With GGA-PBEsol, we obtain for CsLaS2 [R3m] an atomic volume of 32 A^3/atom.